Computed values

* OH-terminated amorphous HfO2 (6.7 OH nm⁻²), reaction [C3H4F3S]* + HfCl4 → Cl* + [C3H4F3S]HfCl3 at a full inhibitor layer of CF3C2H4SH (bound by CF3C2H4SH + OH* → C3H4SF3* + H2O; 3.3 per nm²), less one molecule per cell,, 1.19 nm² supercell: rev-vdW-DF2//r2SCAN+rVV10 (remark: not checked against measurements; in the adsorbed product the ligand only bridges to the surface; one patch of a glass that a learned potential made) ΔE, separated reactants → adsorbed products -0.40 eV